Relaxed structures from a DFT study of an extra H atom in amorphous Ta50C25N25

They can include metastable forms, forms that only their symmetry keeps from distorting, and reference structures, such as a clean host or a free molecule. Many lattices were held, and may come from another functional. Learned potentials proposed many of the starting structures, and made any amorphous part.

A cell of the glass with one added H atom (28 C, 1 H, 28 N and 56 Ta atoms), relaxed in r2SCAN:
113
Lattice="11.2137 0.1837 -0.1675 0.1822 11.0135 0.0896 -0.1683 0.0916 11.1235" pbc="T T T"
C 10.21 0.215 0.004
Ta 7.125 5.262 -0.03
Ta 6.267 11.054 0.237
Ta 2.745 2.156 0.297
Ta 5.657 3.009 0.494
N 0.158 5.97 0.518
N 3.823 3.974 0.73
Ta 9.24 9.646 0.846
N 1.223 3.457 0.939
Ta 4.476 5.937 0.852
Ta 1.302 10.504 0.905
N 8.893 5.08 1.02
Ta 1.574 7.346 0.997
Ta 8.405 1.436 1.355
N 6.503 6.622 1.44
Ta 4.21 9.406 1.502
C 9.961 2.79 1.642
Ta 10.95 4.727 1.783
Ta 8.8 6.954 1.958
N 6.773 2.857 2.093
N 10.519 8.267 2.131
N 2.228 8.933 2.193
C 4.953 0.11 2.361
Ta 2.756 4.115 2.532
C 9.085 10.784 2.633
N 0.959 0.362 2.71
N 1.49 5.909 2.728
Ta 6.876 9.809 2.808
Ta 3.098 1.094 2.881
Ta 8.458 3.767 3.023
C 4.236 5.557 3.095
N 5.073 8.485 3.221
Ta 10.944 1.979 3.253
Ta 6.083 6.61 3.376
Ta 3.208 7.407 3.381
C 9.772 5.561 3.461
Ta 5.94 1.659 3.628
N 7.759 8.019 3.551
N 3.909 2.812 3.66
N 0.89 3.376 3.82
Ta 0.162 6.845 3.82
Ta 9.53 9.125 3.834
Ta 1.653 9.794 3.99
Ta 8.488 0.736 4.331
N 6.895 4.908 4.329
Ta 4.705 10.075 4.532
C 9.482 2.633 4.701
C 2.671 0.385 4.793
Ta 4.783 4.261 4.812
Ta 8.369 6.399 4.908
N 0.136 8.805 4.937
C 6.715 10.817 4.861
Ta 10.653 4.419 5.116
C 3.168 8.7 5.287
Ta 2.11 2.484 5.704
C 5.802 2.577 5.666
Ta 7.814 3.525 5.758
N 0.444 6.069 5.803
N 9.158 8.145 5.783
C 6.434 7.091 6.018
H 0.085 0.104 6.063
Ta 7.312 9.079 6.073
Ta 1.535 7.802 6.246
C 3.263 4.181 6.266
C 8.897 5.173 6.622
C 5.555 6.138 6.552
Ta 10.368 9.792 6.566
Ta 6.851 0.954 6.667
Ta 10.177 1.667 6.702
Ta 4.538 8.116 6.788
Ta 2.643 10.49 6.776
C 0.403 3.128 6.896
Ta 10.13 6.836 7.194
Ta 4.526 2.517 7.312
Ta 1.406 4.969 7.395
C 2.763 1.38 7.499
C 8.287 2.332 7.633
C 1.19 9.328 7.653
C 8.148 10.277 7.655
Ta 4.209 5.323 7.852
N 2.784 6.963 7.874
N 3.968 9.592 8.141
C 5.462 0.881 8.217
Ta 9.844 3.995 8.199
Ta 6.982 6.59 8.242
N 10.439 8.619 8.375
Ta 6.084 9.901 8.625
Ta 1.355 2.356 8.69
N 5.252 3.799 8.678
C 10.489 1.859 8.859
N 2.56 4.218 8.912
C -0.015 5.65 8.931
Ta 7.016 3.162 9.142
Ta 1.092 7.612 9.094
Ta 8.619 8.688 9.076
Ta 8.547 0.657 9.249
Ta 3.587 0.365 9.283
N 8.06 4.877 9.343
Ta 0.215 10.464 9.355
Ta 3.964 7.871 9.654
C 5.447 6.41 9.913
C 1.519 0.78 10.262
Ta 9.598 6.043 10.266
C 7.522 10.07 10.313
Ta 1.286 4.79 10.388
N 7.144 1.795 10.641
N 2.509 6.606 10.604
C 4.793 9.629 10.61
N 4.385 1.577 10.739
N 0.969 8.94 10.698
Ta 10.887 2.272 10.905
C 8.748 7.797 11.021
Ta 6.495 8.193 11.041

A cell of the glass with one added H atom (28 C, 1 H, 28 N and 56 Ta atoms), relaxed in r2SCAN:
113
Lattice="10.9231 0.0665 -0.241 0.0669 10.9614 -0.185 -0.2429 -0.1852 11.2615" pbc="T T T"
C 10.886 10.869 -0.38
Ta 9.984 6.782 -0.144
C 0.905 8.216 -0.144
Ta 7.942 10.803 -0.125
C 8.762 1.783 0.046
N 8.832 8.816 -0.042
N 5.883 10.29 0.109
Ta 5.229 1.449 0.202
N 8.226 5.693 0.303
Ta 4.391 4.272 0.356
Ta 2.028 6.424 0.44
Ta 4.872 8.139 0.466
N 6.137 3.172 1.024
C 5.647 6.108 1.035
Ta 2.289 9.498 1.095
Ta 10.464 9.218 1.273
Ta 10.489 1.442 1.424
Ta 2.41 2.078 1.442
Ta 7.596 7.555 1.388
Ta 7.763 2.119 1.847
C 9.298 3.606 1.753
Ta 0.384 4.522 1.832
C 2.619 4.633 1.793
C 3.18 7.642 1.838
C 0.092 6.774 1.939
N 4.367 1.2 2.041
Ta 7.223 4.857 2.038
H 2.251 0.33 2.189
Ta 5.889 10.699 2.177
N 5.94 8.623 2.351
Ta 4.25 5.84 2.626
N 8.871 8.632 2.673
N 0.861 2.654 2.8
C 9.461 4.57 2.811
C 0.233 10.707 2.923
Ta 5.165 2.957 2.986
N 7.414 6.551 3.334
Ta 9.547 6.615 3.329
Ta 1.576 7.033 3.332
Ta 8.957 10.661 3.3
Ta 4.093 8.714 3.54
Ta 3.317 0.824 3.83
C 7.06 3.656 3.922
Ta 2.221 3.916 3.883
N 6.957 10.582 3.909
C 9.14 1.726 3.971
N 4.242 4.374 4.152
Ta 7.259 8.467 4.201
Ta 1.336 9.601 4.378
Ta 0.352 1.509 4.53
Ta 7.083 1.639 4.693
N 4.964 1.653 4.841
Ta 9.024 3.755 4.795
C 0.096 7.746 4.935
N 2.655 7.781 4.966
Ta 6.83 5.615 5.094
C 3.326 10.291 5.074
C 9.572 7.921 5.184
C 8.928 9.399 5.252
N 2.332 2.16 5.403
Ta 3.877 6.125 5.375
Ta 5.475 10.532 5.391
N 2.414 4.748 5.887
Ta 4.221 3.288 5.985
N 0.356 0.005 6.065
N 10.445 2.619 6.084
C 7.165 7.412 6.112
Ta 9.318 0.81 6.426
Ta 10.718 9.191 6.42
Ta 1.28 6.569 6.455
C 7.169 0.489 6.58
N 8.095 4.643 6.644
N 5.329 5.104 6.559
Ta 3.434 8.819 6.589
Ta 2.175 0.441 6.764
Ta 8.994 6.597 6.95
Ta 1.377 3.415 7.023
N -0.108 5.118 7.009
Ta 7.546 9.361 7.064
N 5.364 9.273 7.163
N 5.374 2.486 7.458
Ta 5.511 7.131 7.537
C 3.169 6.956 7.603
Ta 9.49 3.494 7.698
N 9.717 10.495 7.902
Ta 6.537 4.067 8.049
C 0.274 7.66 8.082
N 2.756 10.015 8.144
N 1.792 1.752 8.338
Ta 6.561 1.098 8.504
N 2.044 4.301 8.793
Ta 3.76 2.842 8.863
C 7.921 2.661 8.992
Ta 0.139 5.598 9.076
C 9.205 6.795 9.088
N 7.026 10.095 9.105
Ta 3.34 5.777 9.309
Ta 2.015 8.245 9.317
Ta 4.886 9.641 9.315
N 4.611 0.84 9.407
Ta 10.201 9.017 9.351
Ta 9.531 1.104 9.515
Ta 7.561 8.039 9.517
C 4.967 4.352 9.572
C 5.314 7.526 9.659
Ta 2.503 0.421 9.913
Ta 0.883 2.908 10.124
Ta 6.285 5.759 10.378
C 3.191 9.473 10.672
Ta 8.891 3.717 10.778
C 3.048 2.386 10.855
C 0.044 4.716 11.018
C 0.627 0.765 11.138

A cell of the glass with one added H atom (28 C, 1 H, 28 N and 56 Ta atoms), relaxed in r2SCAN:
113
Lattice="11.3473 -0.2219 0.231 -0.2221 11.0636 -0.0803 0.2305 -0.0804 10.8568" pbc="T T T"
Ta 1.218 8.02 0.105
C 4.085 10.536 0.089
Ta 5.817 3.198 0.233
N 10.436 0.671 0.261
Ta 10.115 6.463 0.316
C 7.987 2.369 0.429
N 4.753 5.012 0.708
Ta 7.465 8.969 0.794
Ta 2.973 6.044 0.909
Ta 6.692 6.024 0.883
Ta 10.556 9.707 0.987
C 0.684 5.924 1.107
C 3.168 8.187 1.236
Ta 2.257 10.308 1.182
C 8.709 5.113 1.286
Ta 8.679 0.687 1.524
Ta 0.309 1.798 1.503
N 4.27 2.521 1.468
N 5.821 7.915 1.573
C 0.779 8.982 2.046
Ta 4.864 9.771 2.144
Ta 10.48 4.23 2.238
Ta 7.654 3.425 2.383
N 7.139 10.414 2.42
N 1.737 0.78 2.55
Ta 4.704 4.274 2.681
C 10.344 0.005 2.804
Ta 1.7 4.839 3
C 6.526 5.405 2.955
Ta 11.176 7.027 2.998
Ta 3.49 1.563 3.082
C 3.593 6.131 3.122
N 5.136 0.5 3.215
N 0.321 3.143 3.232
Ta 8.483 6.232 3.224
Ta 2.556 7.996 3.246
Ta 5.465 7.161 3.633
Ta 0.389 10.433 3.622
Ta 8.61 9.712 3.719
N 9.118 4.006 3.788
N 6.075 3.022 3.916
Ta 6.953 1.052 3.997
N 3.045 3.406 3.97
N 7.594 7.954 3.961
N 1.217 6.533 4.128
Ta 10.023 1.744 4.214
C 4.263 8.991 4.193
H 10.261 9.153 4.563
N 9.893 6.671 4.712
Ta 6.613 4.771 5.014
N 0.294 0.948 5.074
Ta 4.716 -0.101 5.204
C 8.665 0.194 5.244
Ta 1.199 2.952 5.262
C 5.114 8.789 5.411
C 4.697 5.373 5.453
Ta 4.364 3.075 5.611
Ta 9.515 4.732 5.649
Ta 2.669 5.811 5.559
Ta 0.146 7.675 5.643
Ta 8.28 7.515 5.94
C 0.843 9.691 5.933
C 6.183 1.214 6.082
N 10.332 2.803 6.053
N 7.832 3.548 6.063
Ta 2.871 8.862 6.133
Ta 10.102 10.205 6.267
Ta 1.954 0.563 6.392
Ta 6.946 10.193 6.389
C 1.088 4.722 6.637
Ta 5.258 7.06 6.64
Ta 8.342 1.715 6.706
N 1.813 7.262 6.758
C 11.247 5.304 6.879
C 7.012 5.851 6.97
C 3.585 10.667 7.035
C 9.973 8.262 7.257
C 8.387 5.797 7.377
C 1.151 2.141 7.535
N 7.115 8.467 7.518
Ta 4.922 1.261 7.815
C 4.788 3.546 7.799
Ta 2.638 3.675 7.837
Ta 6.898 3.889 7.884
Ta 10.905 3.28 8.001
N 7.807 0.155 8.196
Ta 10.172 6.378 8.303
Ta 0.334 9.308 8.289
N 10.339 10.71 8.445
N 8.78 2.828 8.489
Ta 2.734 6.986 8.551
Ta 8.663 9.378 8.693
C 4.872 7.007 8.787
Ta 6.997 6.842 8.916
Ta 3.022 10.08 8.996
N 0.461 7.367 9.219
Ta 0.853 1.027 9.295
Ta 4.756 4.979 9.443
Ta 9.217 1.073 9.557
N 2.674 5.036 9.596
N 10.696 4.728 9.671
N 5.691 1.637 9.759
Ta 6.046 10.789 9.793
C 6.952 4.785 9.852
C 8.742 7.515 10.062
C 1.2 10.06 10.217
Ta 8.811 3.954 10.295
Ta 0.996 4.208 10.445
N 7.977 10.601 10.516
Ta 4.816 8.262 10.551
C 9.639 8.475 10.585
Ta 3.76 1.436 10.68
N 1.809 2.282 10.701

A cell of the glass with one added H atom (28 C, 1 H, 28 N and 56 Ta atoms), relaxed in r2SCAN:
113
Lattice="11.3473 -0.2219 0.231 -0.2221 11.0636 -0.0803 0.2305 -0.0804 10.8568" pbc="T T T"
Ta 1.201 8.057 0.134
Ta 5.801 3.197 0.224
C 4.048 10.54 0.167
N 10.412 0.658 0.268
Ta 10.1 6.446 0.3
C 7.958 2.353 0.422
N 4.745 5.024 0.705
Ta 6.689 6.038 0.841
Ta 7.481 8.995 0.841
Ta 2.963 6.058 0.9
Ta 10.54 9.726 1.009
C 0.667 5.94 1.09
C 3.141 8.201 1.208
Ta 2.204 10.37 1.237
C 8.694 5.117 1.262
N 4.252 2.545 1.496
N 5.811 7.926 1.547
Ta 8.681 0.691 1.557
Ta 0.321 1.743 1.552
C 0.773 9.013 2.061
Ta 4.82 9.751 2.15
Ta 10.45 4.222 2.241
Ta 7.632 3.407 2.367
N 7.173 10.423 2.476
N 1.729 0.771 2.667
Ta 4.685 4.29 2.676
C 10.355 0.011 2.829
Ta 1.64 4.82 2.947
C 6.514 5.405 2.907
Ta 11.171 7.041 2.963
Ta 3.482 1.581 3.142
C 3.564 6.142 3.097
N 5.109 0.484 3.217
N 0.292 3.12 3.23
Ta 8.481 6.222 3.199
Ta 2.561 8.031 3.216
Ta 5.517 7.178 3.553
Ta 8.672 9.706 3.743
Ta 0.396 10.384 3.72
N 9.062 4.037 3.786
N 6.06 3.024 3.908
Ta 6.926 1.04 4.02
N 3.003 3.456 4.018
N 7.596 7.963 3.951
N 1.209 6.531 4.113
Ta 10.005 1.715 4.222
C 4.229 8.946 4.258
N 9.881 6.68 4.666
Ta 6.683 4.751 4.967
N 0.257 0.943 5.113
Ta 4.714 -0.114 5.223
C 8.642 0.197 5.244
Ta 1.133 2.958 5.277
C 4.763 5.31 5.381
Ta 2.745 5.592 5.352
C 5.12 8.75 5.439
Ta 0.061 7.67 5.532
Ta 4.396 3.028 5.623
Ta 9.546 4.784 5.647
Ta 8.273 7.538 5.946
N 7.844 3.54 6.05
C 0.807 9.684 5.973
C 6.175 1.245 6.099
N 10.345 2.86 6.051
Ta 2.802 8.988 6.121
Ta 10.076 10.23 6.287
Ta 1.946 0.618 6.422
Ta 6.964 10.196 6.39
C 0.03 5.657 6.627
Ta 5.161 6.992 6.62
N 2.935 7.068 6.642
Ta 8.351 1.728 6.715
C 1.156 4.753 6.654
C 7.012 5.844 6.927
C 3.557 10.71 7.049
C 9.966 8.282 7.24
C 8.406 5.792 7.347
N 7.149 8.459 7.518
C 1.084 2.145 7.564
Ta 4.93 1.275 7.844
C 4.776 3.548 7.794
Ta 2.612 3.613 7.839
Ta 6.877 3.9 7.86
Ta 10.897 3.335 8.006
N 7.766 0.146 8.203
Ta 10.201 6.431 8.272
Ta 0.359 9.334 8.257
N 8.782 2.835 8.484
N 10.307 10.706 8.451
Ta 2.712 6.929 8.636
C 4.877 6.963 8.749
Ta 8.645 9.374 8.716
Ta 6.992 6.81 8.862
H 5.061 9.452 8.894
Ta 3.018 10.101 9.016
N 0.563 7.379 9.161
Ta 0.808 1.027 9.316
Ta 4.718 4.948 9.441
Ta 9.195 1.073 9.573
N 2.62 5.029 9.602
N 10.672 4.774 9.654
N 5.64 1.632 9.773
C 6.941 4.768 9.834
Ta 5.989 10.774 9.895
C 8.72 7.514 10.063
C 1.199 10.064 10.214
Ta 8.803 3.936 10.288
Ta 0.948 4.193 10.448
Ta 4.818 8.222 10.511
N 7.962 10.587 10.534
C 9.627 8.465 10.606
Ta 3.692 1.481 10.745
N 1.781 2.302 10.691

A cell of the glass with one added H atom (28 C, 1 H, 28 N and 56 Ta atoms), relaxed in r2SCAN:
113
Lattice="11.3473 -0.2219 0.231 -0.2221 11.0636 -0.0803 0.2305 -0.0804 10.8568" pbc="T T T"
Ta 1.194 8.031 0.143
C 4.055 10.542 0.146
Ta 5.798 3.206 0.219
N 10.396 0.651 0.272
Ta 10.107 6.436 0.297
C 7.96 2.351 0.421
N 4.75 5.022 0.696
Ta 6.705 6.03 0.84
Ta 7.472 8.981 0.839
Ta 2.965 6.045 0.901
Ta 10.537 9.706 1.012
C 0.67 5.918 1.091
C 3.149 8.201 1.232
Ta 2.209 10.332 1.205
C 8.7 5.105 1.266
N 4.235 2.521 1.491
Ta 8.667 0.68 1.561
Ta 0.291 1.746 1.551
N 5.812 7.91 1.555
C 0.769 9 2.062
Ta 4.847 9.765 2.138
Ta 10.451 4.218 2.236
Ta 7.631 3.401 2.366
N 7.142 10.43 2.479
N 1.74 0.766 2.613
Ta 4.695 4.29 2.665
C 10.344 0.001 2.83
Ta 1.648 4.811 2.947
C 6.52 5.405 2.908
Ta 11.179 7.023 2.966
C 3.567 6.138 3.083
N 5.077 0.49 3.23
Ta 3.455 1.597 3.163
N 0.292 3.116 3.227
Ta 8.485 6.219 3.196
Ta 2.56 8.017 3.222
Ta 5.513 7.171 3.572
Ta 8.661 9.705 3.746
Ta 0.39 10.381 3.704
N 9.072 4.036 3.785
N 6.056 3.03 3.909
N 7.592 7.967 3.947
Ta 6.905 1.04 4.022
N 3.016 3.468 4.022
N 1.218 6.518 4.117
Ta 9.997 1.709 4.226
C 4.228 8.943 4.254
N 9.883 6.693 4.663
Ta 6.687 4.765 4.967
N 0.246 0.941 5.098
Ta 4.7 -0.116 5.229
C 8.623 0.188 5.252
Ta 1.119 2.957 5.281
C 4.767 5.36 5.343
Ta 2.735 5.589 5.361
C 5.105 8.756 5.447
Ta 0.07 7.669 5.538
Ta 4.419 3.055 5.609
Ta 9.551 4.789 5.645
Ta 8.274 7.537 5.941
N 7.854 3.55 6.039
C 0.8 9.686 5.975
C 6.156 1.262 6.101
N 10.341 2.857 6.055
Ta 2.795 8.983 6.114
Ta 10.079 10.229 6.288
Ta 1.94 0.619 6.383
Ta 6.926 10.212 6.419
C 0.03 5.649 6.625
Ta 5.151 7.003 6.627
Ta 8.351 1.737 6.712
C 1.159 4.749 6.668
N 2.917 7.065 6.658
C 7.013 5.872 6.919
C 3.531 10.709 7.072
C 9.96 8.282 7.237
C 8.405 5.803 7.346
N 7.134 8.481 7.522
C 1.104 2.135 7.565
C 4.839 3.621 7.745
Ta 4.898 1.282 7.849
Ta 2.663 3.608 7.824
Ta 6.908 3.926 7.849
Ta 10.918 3.33 8.01
N 7.779 0.164 8.214
Ta 10.206 6.432 8.275
Ta 0.34 9.322 8.271
N 8.8 2.834 8.482
N 10.307 10.705 8.452
Ta 2.728 6.971 8.653
Ta 8.648 9.374 8.718
C 4.883 7.006 8.768
H 3.352 1.98 8.851
Ta 6.993 6.841 8.867
Ta 3.018 10.064 9.034
N 0.543 7.362 9.178
Ta 0.786 1.013 9.33
Ta 4.749 4.971 9.433
Ta 9.19 1.075 9.576
N 2.646 5.033 9.592
N 10.684 4.755 9.652
N 5.651 1.62 9.779
C 6.958 4.777 9.829
Ta 6.011 10.779 9.856
C 8.722 7.507 10.067
C 1.187 10.049 10.227
Ta 8.808 3.933 10.29
Ta 0.982 4.171 10.441
Ta 4.807 8.231 10.545
N 7.958 10.58 10.533
C 9.624 8.461 10.603
Ta 3.717 1.478 10.701
N 1.752 2.274 10.758

A cell of the glass with one added H atom (28 C, 1 H, 28 N and 56 Ta atoms), relaxed in r2SCAN:
113
Lattice="11.3473 -0.2219 0.231 -0.2221 11.0636 -0.0803 0.2305 -0.0804 10.8568" pbc="T T T"
Ta 1.2 8.057 0.134
C 4.055 10.528 0.139
Ta 5.797 3.203 0.231
N 10.422 0.651 0.267
Ta 10.103 6.455 0.287
C 7.962 2.36 0.43
H 10.594 3.1 0.732
N 4.744 5.029 0.706
Ta 6.691 6.025 0.839
Ta 7.474 9.002 0.813
Ta 2.955 6.055 0.907
Ta 10.544 9.72 1.014
C 0.658 5.927 1.086
C 3.142 8.207 1.23
Ta 2.21 10.359 1.225
C 8.676 5.138 1.264
N 4.251 2.548 1.49
N 5.82 7.919 1.547
Ta 8.692 0.69 1.555
Ta 0.361 1.687 1.574
C 0.773 9.005 2.061
Ta 4.841 9.771 2.126
Ta 10.427 4.185 2.224
Ta 7.628 3.415 2.38
N 7.175 10.43 2.47
N 1.75 0.728 2.702
Ta 4.681 4.292 2.675
C 10.368 0.005 2.833
Ta 1.627 4.798 2.935
C 6.512 5.402 2.916
Ta 11.173 7.034 2.955
Ta 3.478 1.594 3.139
C 3.563 6.139 3.091
N 5.104 0.498 3.207
N 0.304 3.089 3.226
Ta 8.487 6.205 3.206
Ta 2.561 8.021 3.228
Ta 5.529 7.189 3.548
Ta 8.672 9.706 3.742
Ta 0.414 10.348 3.747
N 9.085 4.06 3.785
N 6.053 3.028 3.921
N 7.602 7.962 3.949
Ta 6.929 1.037 4.013
N 3.003 3.458 4.026
N 1.203 6.512 4.1
Ta 10.015 1.7 4.223
C 4.246 8.946 4.243
N 9.883 6.682 4.666
Ta 6.666 4.762 4.98
N 0.257 0.929 5.118
Ta 4.708 -0.115 5.206
C 8.631 0.191 5.244
Ta 1.122 2.946 5.287
Ta 2.73 5.591 5.345
C 4.749 5.311 5.396
C 5.122 8.743 5.43
Ta 0.066 7.663 5.529
Ta 4.385 3.029 5.627
Ta 9.54 4.789 5.657
Ta 8.271 7.54 5.94
C 0.798 9.683 5.993
C 6.169 1.24 6.088
N 10.34 2.857 6.051
N 7.842 3.549 6.05
Ta 2.799 8.982 6.098
Ta 10.067 10.229 6.29
Ta 1.942 0.61 6.433
Ta 6.944 10.199 6.402
C 1.153 4.745 6.65
C 0.031 5.654 6.627
Ta 5.148 6.997 6.623
N 2.909 7.063 6.646
Ta 8.344 1.73 6.713
C 7.002 5.856 6.936
C 3.559 10.695 7.046
C 9.962 8.281 7.237
C 8.394 5.801 7.356
N 7.137 8.473 7.522
C 1.082 2.146 7.567
Ta 4.939 1.251 7.831
C 4.778 3.543 7.814
Ta 2.611 3.608 7.839
Ta 6.877 3.902 7.865
Ta 10.895 3.338 8.011
N 7.761 0.162 8.209
Ta 10.196 6.434 8.272
Ta 0.346 9.335 8.259
N 8.778 2.836 8.487
N 10.304 10.709 8.451
Ta 2.72 6.994 8.641
Ta 8.641 9.373 8.716
C 4.874 7.004 8.757
Ta 6.981 6.841 8.87
Ta 3.022 10.092 9.016
N 0.547 7.387 9.164
Ta 0.813 1.028 9.322
Ta 4.729 4.978 9.449
Ta 9.199 1.067 9.56
N 10.667 4.785 9.65
N 2.632 5.061 9.566
N 5.639 1.628 9.794
C 6.947 4.77 9.835
Ta 6.005 10.79 9.854
C 8.727 7.509 10.06
C 1.196 10.061 10.21
Ta 8.809 3.939 10.295
Ta 0.996 4.211 10.438
Ta 4.798 8.233 10.535
N 7.966 10.598 10.529
C 9.627 8.469 10.602
Ta 3.695 1.463 10.735
N 1.811 2.315 10.68
